DFT results

When the Co-Pt-Ni-Al compound Co2PtNi3Al6 (P2/m) is calculated with r2SCAN+rVV10, the net magnetic moment μ is 0.2 μ_B/atom.
When the Fe-Co-Ga compound FeCo6Ga3 (P21/m) is calculated with DFT-PBEsol, the net magnetic moment μ is 0.9 μ_B/atom.
When the (11-20) surface of Ru-Co-Cu compound Ru2CoCu (P-6m2) (7.8 Å slab) is calculated with DFT (r2SCAN), the net magnetic moment μ is 0.8 μ_B/atom.
We ran DFT (r2SCAN) on the Ru-Co-Ni-Al compound RuCo2NiAl4 (P4/mmm) and found that its net magnetic moment μ is 0.1 μ_B/atom.